Formula & Symmetry & Case & Theory & Result & observed \\
\hline
Cd6S2Se3Te & P31m & (10-10) surface, 6.4 Å film & r2SCAN & calculated band gap 2.2 eV & - \\
rhodium diarsenide & No. 14 & - & HSE06 & calculated minimum direct energy gap 0.790 eV & optical gap 1.15 eV (300 K, direct) \\
YSiO & No. 166 & neutral vacant O site, 24-site supercell & r2SCAN & average outward relaxation of the first-neighbor shell around the defect 0.072 angstrom; maximum host-atom displacement 0.074 angstrom & - \\
ZrSn$_{2}$S$_{2}$Se$_{4}$ & No. 12 & - & r2SCAN+D3(BJ) & calculated band gap 0.5 eV & - \\
IrRhAl$_{2}$(110) surface & No. 225 & 4.2-Å-thick slab & BEEF-vdW & density of electronic states g(E) within roughly 0.2 eV on either side of the Fermi level 0.641 states/eV per atom & - \\
Ti$_{4}$Zn & No. 139 & neutral vacant Ti site (next to 8 Ti and 4 Zn), 25-site supercell & LDA & density of electronic states g(E) within roughly 0.4 eV on either side of the Fermi level 1.246 states/eV per atom & - \\
LaO$_{2}$(010) surface & No. 12 & 4.1-Å-thick slab & r2SCAN & surface energy γ 1.0 J/m² & - \\
ScCu3Ga2 & P63/mmc & (10-10) surface, 10.7 Å film & SOGGA & work function φ 4.5 eV & - \\